Crystal  Theory  Interface energy [J/m²]
NiSi in contact with Ga2AsSb (001)  r2SCAN meta-GGA  1.11
TiC in contact with GaP (100)  r2SCAN meta-GGA  0.419
Ru2Si in contact with Ga2AsP (001)  r2SCAN meta-GGA  0.967
Tl on InAs(001)  r2SCAN meta-GGA  0.561
Be on CdZnTe2(110)  r2SCAN meta-GGA  1.74
Mo in contact with ZnS (110)  r2SCAN meta-GGA  1.21
Ru on InGaAs2(001)  r2SCAN meta-GGA  1.26
La in contact with AlP (001)  r2SCAN meta-GGA  -2.24
ScSi in contact with Ge (100)  r2SCAN meta-GGA  0.437
Be in contact with CdS (0001)  r2SCAN meta-GGA  0.906
Sc3Si5 in contact with ZnS (001)  r2SCAN meta-GGA  -0.810
Pt3Si on Ge(001)  r2SCAN meta-GGA  0.0707